Calculated properties

As4Te5Se in Cm, (40-1) surface by r²SCAN+rVV10 => surface formation energy 0.28 J m-2
AlSb₃O₆(010) slab in Cmc2₁, orthorhombic by DFT-r2SCAN => ionization potential 6.37 eV
SnHf₃N(131) slab in Cmcm, orthorhombic by DFT-r2SCAN => work function 3.89 eV
Lu5S2 in C2/c by DFT-r2SCAN => heat of formation -1.04 eV per atom
Ge₅As₂Te₈ in P3̄m1, trigonal by DFT-HSE06 => theoretical minimum vertical gap between the valence and conduction bands 0.34 eV
ZrTa2C in Cmmm by DFT-r2SCAN => bulk modulus K 188 GPa
2H-tin(IV) sulfide(0001) slab in P3̄m1, trigonal by the study of adsorption in HSE06+D4 (starting from r²SCAN+rVV10's structures) => energy of adsorption of hydrogen from D4-corrected HSE06 0.98 eV
ordered Hg₀.₅Cd₀.₅Te(100) slab in P4̄m2, tetragonal by DFT-r2SCAN => surface formation energy 0.21 J m-2
La₃SbO₇ in Cmcm, orthorhombic by DFT-HSE06 => theoretical band gap 4.71 eV
Ca6GaN5 in P63/mcm by r²SCAN+rVV10 => mass density 3.07 g/cc, signed distance to the hull of all other phases (positive above) -14 meV/atom, cohesive energy E_c 4.38 eV per atom
Nb₃Te(211) slab in Pm3̄n, cubic by the study of adsorption in HSE06 (starting from r²SCAN's structures) => adsorption energy E_ads of O at the HSE06 level -2.164 eV
Ni5B2 in C2/c, (20-1) surface, no spin by DFT-r2SCAN => surface formation energy 2.58 J m-2
SnBrCl in Pnma, interstitial Pd by the study of a defect in DD-RSH-CAM (with r²SCAN+rVV10's lattice and size correction) => donor ionisation energy E_C − E_D calculated with DD-RSH-CAM 1.97 eV, E_A − E_VBM of the defect (DD-RSH-CAM) 2.97 eV, deepest defect level from the nearest band edge (DD-RSH-CAM) 1.96 eV
Cd₂Si₂AsP₃(001) slab in C2, monoclinic by DFT-r2SCAN => surface formation energy 0.85 J m-2
Li₂BaMgP₂O₈(0001) slab in P3̄, trigonal by DFT-r2SCAN => ionization potential 5.37 eV
Mg₃BaGeN₄ in P1̄, triclinic by DFT-HSE06 => magnetization M 0.00 Bohr magnetons per atom
hexagonal ditantalum nitride(101̄0) slab in P3̄1m, trigonal by DFT-r2SCAN => work function 3.42 eV
Ga₄SiC₄ in P6₃mc, hexagonal by DFT-r2SCAN => magnetization M 0.00 Bohr magnetons per atom
BiSnLa in P4/nmm, tetragonal by RPA on RPBE's orbitals, for r²SCAN+rVV10's lowest face => surface formation energy calculated within the random-phase approximation (RPA) 0.58 J m-2
ZrHf₃O(001) slab in C2/m, monoclinic by RPBE => RPBE E_ads(NH₃, molecular) -0.73 eV
SbTeSe in C2/m by DFT-HSE06 => theoretical band gap 0.38 eV
Zr2Ti3Si4 in P21/c, (100) surface by DFT-r2SCAN => DFT-r2SCAN adsorption energy of atomic hydrogen -0.85 eV
Mo₇OsCu₁₆O₃₂ in P1, triclinic by DFT-r2SCAN => bulk modulus K 44 GPa
Pd₂Mg₄Sr in P4₂/mnm, tetragonal by r²SCAN+rVV10 => cell volume per atom 21.6 Å³/atom